Within r2SCAN, Ca3CrN4 (Pnma) is found to have a shortest Cr–N distance of 1.72 Å and a shortest Ca–N distance of 2.32 Å.

Cs2TlCl5 (Pnma) was studied in r²SCAN+rVV10, where its hole effective mass along [010] equals 2.5 m₀, its hole eff. mass (a direction) equals 7.7 m₀ and its c-axis hole effective mass equals 18 m₀.

Within HSE06, antiperovskite Ca3PN (No. 62) is found to have a calculated direct band gap of 2.10 eV and a calculated SOC-corrected band gap of 2.10 eV.

Within r²SCAN+rVV10, C29H33BNO2P (No. 1) is found to have an average Bader volume of C of 10.6 Å^3, an average Bader volume of H of 7.1 Å^3, an average Bader volume of B of 4.0 Å^3, an average Bader volume of P of 9.4 Å^3, an average Bader volume of O of 15.4 Å^3 and an average Bader volume of N of 11.2 Å^3.